First-principles data

NbMo₂RuN₄ (P3m1) was studied in PET-MAD-S 1.6 (machine-learned potential), where its formation energy from the elements equals -0.47 eV per atom. AgLi₂LaP₂ (P3̄m1) (on the lattice of NaLi2LaP2) was studied in LDA, where its calculated minimum direct energy gap equals 0.339 eV. Ir₄Ni (R3̄m) (-2% biaxial strain in the (0001) plane) was studied in PET-OMat-S (machine-learned potential) (remark: without LO-TO splitting), where its maximum zone-center phonon frequency (no LO-TO splitting) equals 251 cm⁻¹. Within PBEsol, VAg3 (Pm-3m) (on the lattice of VPd3) (remark: without LO-TO splitting) is found to have a maximum zone-center phonon frequency (no LO-TO splitting) of 273 cm⁻¹. BaPdAgCd (R3m) was studied in HSE06, where its formation energy from the elements equals -0.47 eV per atom. Within HSE06, Ca2ScSe3 (Immm) is found to have a bulk modulus K of 61 GPa. Sc₂TiZnN (P4/mmm) was studied in TM, where its atomic volume equals 15.7 Å³/atom. Within LDA, SBr (Aea2) (at 6 GPa) is found to have a calculated minimum direct energy gap of 1.425 eV. Tl2PdF3Br (Amm2) was studied in r²SCAN, where its atomic volume equals 22.1 Å³/atom. Within WC, Sr2FeO2F2 (I4/mmm) is found to have an electronic density of states near the Fermi level (within about 0.2 eV) of 0.332 states/eV per atom, a DOS spin polarization near E_F of -76.81 % and a maximum local spin moment of 2.890 μ_B. Within PBEsol, WS₂O (P6/mmm) is found to have a formation energy from the elements of -0.78 eV per atom. CsKS (F4̄3m) was studied in DD-RSH-CAM, where its calculated minimum direct energy gap equals 4.553 eV.